DFT results

Compound & Case & Theory & Remark & Result \\
\hline
freestanding rutile-type SnO2 (P42/mnm) nanosheet with (100) faces and a thickness of 6 cation layers & 2×1 cell, with 1 × (3 O replaced by 2 N) on each face per 30 Å² cell & r²SCAN+rVV10 & not checked against measurements & mean d(M–N_3c) at the surface 2.17 Å; Bader partial charge averaged over surface nitrogen atoms bridging 3 cations -1.37 e; mean d(M–O_2c) at the surface 2.02 Å; Bader partial charge averaged over surface oxygen atoms bridging 2 cations -1.16 e; mean d(M–O_3c) at the surface 2.02 Å; Bader partial charge averaged over surface oxygen atoms bridging 3 cations -1.30 e \\
a free-standing (0001) film of 6 cation layers cut from wurtzite (P63mc) GaN & 2×2 cell, with 1 × (NH2⁻ added on the positive face and H⁺ added on the negative face) per 35 Å² cell & r²SCAN+rVV10 & not checked against measurements; without spin, though a triplet is lower in r2SCAN+rVV10; it may have no barrier to the lower form; only metastable & mean bond distance from N to its 3 nearest-neighbor cations at the surface the polarization points away from 1.87 Å; mean net atomic charge from Bader analysis for nitrogen bonded to 3 cations on the face at the negative end of the polarisation -1.44 e; average M–(μ_3-NH) bond length at the P− surface 1.95 Å; mean q_Bader of NH bound to 3 cations (P− surface) -1.06 e \\